First-principles data

bare amorphous HfO$_2$ surface, ligand transfer O* + Hacac → O-H* + acac*, which hands acac to a top Hf atom (originally bonded to 5 O), 1.19 nm² cell by r²SCAN+rVV10 (remark: not checked against measurements; a higher saddle may lie on the way; no saddle was found; one patch of a glass that a learned potential made; the barrier from the intact adsorbed state is unknown) -> E$_{TS}$ − E$_{IS}$ 0.00 eV
hydrogen interstitial (H_i) in a-In-Ga-Zn-O with In:Ga:Zn = 2:1:3, 162-atom sample no. 4 by r2SCAN (remark: a learned potential made the glass; not checked against measurements; the RPA puts such levels lower in energy) -> (+1/-1) CTL below the CBM (minimum-energy site for each charge, hydridic H only at -1) -1.20 eV
a-InGaZnO (In:Ga:Zn = 3:1:1), O atom (neighbours Zn at 1.89 Å (which has 3 O), Zn at 1.97 Å (4 O), Zn at 2.04 Å (4 O), Zn at 2.12 Å (4 O); 3.14 Å from the defect) at an O vacancy (charge +2; the missing O was bonded to 1 In and 3 Zn; nearest metals Zn at 2.2 Å, Zn at 2.6 Å, In at 2.7 Å, Zn at 2.7 Å and Zn at 3.3 Å), 1 eV broadening, energy scale calibrated to ZnO's measured peak by LAK with a full core hole on r²SCAN geometries (remark: such values missed their lab check; a learned potential made the glass) -> O K-edge onset energy (σ = 0.25 Mb) 531.97 eV, centroid energy of the O K-edge absorption spectrum between 528 and 548 eV 538.33 eV, O K-edge absorption peak energy (single peak) 535.1 eV
elementary step *CO → *C + *O on Ru(10$\bar{1}$5) in the presence of 8.9 preadsorbed CO per nm², 1.35 nm² cell by harmonic transition-state theory on r²SCAN+rVV10//rev-vdW-DF2 (remark: the same calculation in rev-vdW-DF2 missed its lab check on clean surfaces' barriers; the layer rearranges into a higher form than its reference, and a lower one may exist; the search may have missed a lower arrangement of the layer; any barrier to entering the layer is left out) -> log10 of the reactive sticking probability at 300 °C, assuming no blocking by the layer 0.0
low-density non-crystalline InGaZnO$_4$ (mass density 5.24 g/cm³), Ga atom (bonded to 4 O; 3.94 Å from the defect) at an O vacancy holding two H (charge 0; as two H on metals; the missing O was bonded to 2 Ga and 1 Zn; nearest metals Ga at 1.7 Å, Ga at 1.9 Å, Zn at 3.4 Å, In at 3.9 Å and Ga at 4.1 Å) by r2SCAN (remark: such values missed their lab check; a learned potential made the glass) -> C_Q (e²qQ/h) of ⁷¹Ga -13.7 MHz, quadrupole asymmetry parameter η 0.70
Al(CH$_3$CH(CH$_2$)CH$_3$)F$_2$* → AlF$_2$* + CH$_3$CH(CH$_2$)CH$_3$* over the Al/Ir-terminated IrAl (110) surface by optB88-vdW//rev-vdW-DF2 (remark: this method puts whole depositions too far uphill) -> reaction energy with each species adsorbed separately -0.02 eV
Rh (Fm$\bar{3}$m), in shear on (110) along [001], other stresses relaxed by RPBE (remark: not checked against measurements; in r2SCAN an instability sets in before the peak) -> engineering shear strain at peak shear stress 28 %
CH$_2$CCCCH$_2$* → CH$_2$CC* + CH$_2$C* on Ru/Si-terminated RuSi(110) with the CsCl structure by harmonic transition-state theory on RPBE//rev-vdW-DF2 -> log10 of the forward rate constant in s⁻¹ at 200 °C 6.8, log10 of the forward rate constant in s⁻¹ at 300 °C 8.0, log10 of the forward rate constant in s⁻¹ at 400 °C 8.9, log10 of the reverse rate coefficient in s⁻¹ per surface site at 300 °C, for unit coverages of the reacting species 4.3, common logarithm of the reaction probability per molecule striking the surface from the gas at 300 °C -3.8
AlBaGeF (P4/nmm), r2SCAN structure by r2SCAN -> product of bulk resistivity and electron mean free path for current along a, with constant mean free path 64.9 ×10⁻¹⁶ Ω m², resistivity–mean free path product for transport along c, constant-λ approximation 32200 ×10⁻¹⁶ Ω m², resistivity × mean free path (constant MFP, based on direction-averaged conductivity) 97.3 ×10⁻¹⁶ Ω m²
gaseous MoCl5(OH), name: pentachloro(hydroxo)molybdenum by ωB97M-V//ωB97X-D3(BJ) (remark: not checked against measurements; far from the other functionals) -> electron affinity at the fixed neutral geometry 4.62 eV, EA_adiab 4.93 eV, VDE (anion) 5.08 eV
a free-standing (-111) film of 5 cation layers cut from monoclinic (P21/c) ZrO2, with 4 H2O taken up on each face per 44 Å² cell by r²SCAN on r²SCAN+rVV10 geometries (remark: the same calculation in r2SCAN+rVV10 missed its lab check) -> surface formation energy (mean of both faces, relative to the crystal and free H2O at 0 K) -0.42 J/m^2, total-energy change on adsorption per H$_2$O added to the pristine slab (negative if stabilizing) -1.078 eV
gas-phase dissociative ionization e⁻ + Ni(CO)2(NMe3) → Ni(CO)2 + NMe3⁺ + 2 e⁻ by r²SCAN-D4//ωB97X-D3(BJ) (remark: not checked against measurements) -> E$_{th}$ (thermochemical, 0 K) 8.70 eV
C6* ring-to-chain transformation on the (321) surface of molybdenum, chain-C6: a chain of bare carbon atoms, ring-C6: a ring of bare carbon atoms by harmonic transition-state theory on rev-vdW-DF2 (remark: this method missed its lab check on barriers) -> log10 of the forward rate constant in s⁻¹ at 200 °C 8.6, log10 of the forward rate constant in s⁻¹ at 300 °C 9.4, log10 of the forward rate constant in s⁻¹ at 400 °C 10.0, log10 of the reverse rate constant in s⁻¹ at 300 °C -5.5
Ti$_3$AlC(001)/a-HfO$_2$/Ti$_3$AlC(001) stack, interface 1 by PBEsol (remark: one small model of the interface; the same calculation in HSE06 failed its lab check) -> barrier for electron emission from the metal Fermi level to the oxide conduction band edge 0.75 eV
N on O's site in amorphous In-Ga-Zn oxide (In:Ga:Zn = 2:2:1), at an O site originally bonded to Ga at 1.86 Å, In at 2.09 Å, In at 2.23 Å, Fermi level at the conduction band minimum, against ½N2 and ½O2 by HISS (remark: a learned potential made the glass; not checked against measurements, and a related check on crystals missed; one site in one model; includes a lasting rearrangement of the glass) -> formation energy in charge state +1 6.32 eV
gas-phase reaction e + CH$_2$FCHF → CH$_2$FCH⁺ + F + 2e with rearrangement of the fragment ion, parent molecule: 1,2-difluoroethyl radical by r²SCAN-D4//ωB97X-D3(BJ) (remark: not checked against measurements) -> E$_{th}$ (thermochemical, 0 K) 12.18 eV